{"formula": "clean Mo(110) surface", "case": "reaction Mo(NtBu)2(NMe2)2 → Mo(NtBu)(NMe2)2* + NtBu* (Mo(NtBu)2(NMe2)2 = bis(tert-butylimido)bis(dimethylamido)molybdenum) at a full inhibitor layer of aniline (bound by aniline → C6H6N* + ½ H2; 2.6 per nm²), slab cell with a surface area of 1.54 nm²", "xc": "r²SCAN+rVV10", "remark": "not checked against measurements; from a constrained structure, not a true saddle; its electronic state is in doubt", "TS energy relative to separated reactants [eV]": 6.40, "activation energy from the adsorbed state [eV]": 7.35, "change in transition-state energy due to the inhibitor (inhibited − uninhibited, most favorable site on each) [eV]": 11.23}
{"formula": "a-SiO2 with a surface OH coverage of 4.1 per nm²", "case": "reaction O-[C4H12NSi]* + HfCp2Cl2 → O-Hf(C5H5)2Cl* + [C4H12NSi]Cl (HfCp2Cl2 = dichlorobis(cyclopentadienyl)hafnium) at a full inhibitor layer of bis(dimethylamino)dimethylsilane (bound by SiMe2(NMe2)2 + H* → SiC4H12N* + C2H7N; 2.1 per nm²), slab cell with a surface area of 1.45 nm²", "xc": "ωB97M-V//r²SCAN+rVV10", "remark": "not checked against measurements; a higher saddle may lie on the way; one patch of a glass that a learned potential made; the slab has a lower form", "TS energy relative to separated reactants [eV]": 2.08, "activation energy from the adsorbed state [eV]": 3.07}
{"formula": "amorphous Si3N4 with 4.3 NH2 and 4.3 NH per nm²", "case": "reaction Mo(PhEt)2 → Mo(PhEt)* + PhEt (Mo(PhEt)2 = bis(ethylbenzene)molybdenum) at a full inhibitor layer of acetylacetone (enol) (bound by Hacac + NH2* → C5H7O2* + NH3; 3.4 per nm²), less one molecule per cell,, 1.16 nm² cell", "xc": "r²SCAN+rVV10", "remark": "not checked against measurements; from a constrained structure, not a true saddle; its edge-sharing tetrahedra may be unusually reactive; one patch of a glass that a learned potential made; the slab has a lower form; the true top may be higher", "TS energy relative to separated reactants [eV]": 2.50, "change in transition-state energy due to the inhibitor (inhibited − uninhibited, most favorable site on each) [eV]": 1.70}
{"formula": "clean TiN(100) surface", "case": "reaction Mo(NtBu)2(NMe2)2 → Mo(NtBu)2(NMe2)* + NMe2* (Mo(NtBu)2(NMe2)2 = bis(tert-butylimido)bis(dimethylamido)molybdenum) at a full inhibitor layer of bis(dimethylamino)dimethylsilane (bound by SiMe2(NMe2)2 → SiC4H12N* + C2H6N*; 1.1 per nm²), less one molecule per cell,, slab cell with a surface area of 1.78 nm²", "xc": "rev-vdW-DF2//r²SCAN+rVV10", "remark": "not checked against measurements; an unconfirmed saddle", "TS energy relative to separated reactants [eV]": -1.25, "activation energy from the adsorbed state [eV]": 1.65, "change in transition-state energy due to the inhibitor (inhibited − uninhibited, most favorable site on each) [eV]": 0.93}
{"formula": "bare W(110)", "case": "reaction [C6H4N3]H* + HfCl4 → [C6H4N3]HfCl3* + HCl at a full inhibitor layer of benzotriazole (bound by benzotriazole → C6H5N3*; 2.0 per nm²), 1.48 nm² cell", "xc": "r²SCAN+rVV10", "remark": "not checked against measurements; an unconfirmed saddle", "TS energy relative to separated reactants [eV]": 0.09, "activation energy from the adsorbed state [eV]": 1.52}
{"formula": "a-HfO2 with a surface OH coverage of 6.7 per nm²", "case": "reaction [C11H19O2]* + HfCp(NMe2)3 → NMe2* + [C11H19O2]Hf(C5H5)(NMe2)2* (HfCp(NMe2)3 = (cyclopentadienyl)tris(dimethylamido)hafnium) at a full inhibitor layer of 2,2,6,6-tetramethyl-3,5-heptanedione (enol) (bound by Hthd + OH* → C11H19O2* + H2O; 1.7 per nm²), slab cell with a surface area of 1.19 nm²", "xc": "r²SCAN+rVV10", "remark": "not checked against measurements; from a constrained structure, not a true saddle; one patch of a glass that a learned potential made", "TS energy relative to separated reactants [eV]": 3.73, "activation energy from the adsorbed state [eV]": 4.50}
{"formula": "clean Ru(0001) surface", "case": "reaction Ru(EtCp)(dmpd) → C14H19Ru* + H* (by C-H scission; Ru(EtCp)(dmpd) = (2,4-dimethylpentadienyl)(ethylcyclopentadienyl)ruthenium) at a full inhibitor layer of acetic acid (bound by AcOH → C2H3O2* + ½ H2; 7.6 per nm²), less one molecule per cell,, slab cell with a surface area of 1.57 nm²", "xc": "optB88-vdW//r²SCAN+rVV10", "remark": "not checked against measurements", "TS energy relative to separated reactants [eV]": 1.11, "activation energy from the adsorbed state [eV]": 1.83, "change in transition-state energy due to the inhibitor (inhibited − uninhibited, most favorable site on each) [eV]": 2.16}
{"formula": "bare Cu(111)", "case": "reaction HfCp(NMe2)3 → Hf(C5H5)(NMe2)2* + NMe2* (HfCp(NMe2)3 = (cyclopentadienyl)tris(dimethylamido)hafnium) at a full inhibitor layer of methanethiol (bound by MeSH → CH3S* + ½ H2; 6.1 per nm²), less one molecule per cell,, 1.48 nm² cell", "xc": "r²SCAN+rVV10", "remark": "not checked against measurements; an unconfirmed saddle; the inhibitors move aside, over an unknown barrier", "TS energy relative to separated reactants [eV]": 0.81, "activation energy from the adsorbed state [eV]": 1.70, "change in transition-state energy due to the inhibitor (inhibited − uninhibited, most favorable site on each) [eV]": 1.58}
{"formula": "a-Al2O3 with a surface OH coverage of 7.2 per nm²", "case": "reaction [C4H9O3P]H* + MoO2Cl2 → [C4H9O3P]MoOCl2(OH)* at a full inhibitor layer of butylphosphonic acid (bound by BuPO3H2 + OH* → PC4H10O3* + H2O; 5.4 per nm²), slab cell with a surface area of 1.11 nm²", "xc": "HSE06-D3(BJ)//r²SCAN+rVV10", "remark": "not checked against measurements; an unconfirmed saddle; one patch of a glass that a learned potential made; the reference layer relaxed to a lower form; the slab has a lower form", "TS energy relative to separated reactants [eV]": 0.93, "activation energy from the adsorbed state [eV]": 1.39}